Simulation summary

A (110) slab of Sn4GeSe5 (I4, #79) (slab thickness = 13.1 Å) was studied in HISS, where its calculated band gap equals 1.0 eV.
A (100) slab of Al2InZn2 (I4/mmm, #139) (slab thickness = 4.0 Å) was studied in DFT (LDA) (remark: doubtful), where its average DOS within approximately ±0.2 eV of the Fermi level equals 0.584 states/eV per atom.
Hg3ZnBa8O12 (P1, #1) was studied in hybrid DFT (HSE06), where its calculated band gap equals 2.7 eV.
Within hybrid DFT (HSE06), RuCr2V3 (P4/mmm, #123) is found to have a calculated band gap of 0.0 eV.
Within rev-vdW-DF2, a neutral Se vacancy (next to 3 Mo) in TiMo3Se2Te6 (P3m1) (36-atom cell) is found to have an average DOS within approximately ±0.4 eV of the Fermi level of 0.449 states/eV per atom.
Within hybrid DFT (HSE06), the point defect Cd_In in InPt6Sc (P4/mmm, #123) (1 out of 4) (remark: doubtful: it includes the strain energy of another functional's geometry) is found to have a substitution energy E_sub of 1.0 eV.
Within hybrid DFT (HSE06), Cr substituting for V in Zr2TiVN4 (R3m) (1 in 4) (remark: doubtful: the cell isn't fully relaxed) is found to have a substitution energy E_sub of -1.7 eV.
A (110) slab of GaIr2W (P4/mmm, #123) (slab thickness = 4.0 Å) was studied in DFT (LDA), where its average DOS within approximately ±0.2 eV of the Fermi level equals 0.954 states/eV per atom.
NbTa2Te4 (Pm, #6) was studied in DFT (r2SCAN), where its heat of formation equals -0.4 eV/atom.
Within optB88-vdW, the point defect Au_Hg in HgCdOSe (Pca21, #29) (1 out of 8) is found to have an average DOS within approximately ±0.4 eV of the Fermi level of 0.169 states/eV per atom.
Within DFT (r2SCAN), the point defect Se_C in rock-salt niobium(IV) carbide (1 out of 16) is found to have a lattice parameter along the a axis of 4.543 angstrom, a doped-site bond distance d_avg, averaged over the 6 nearest neighbours of 2.523 angstrom and a relative change in volume per atom of 4.230 %.
The neutral point defect V_Mo in MoTa2HfC4 (I-4m2, #119) (32-atom supercell, elemental reference states) was studied in r2SCAN+SOC, where its E_form equals 2.7 eV.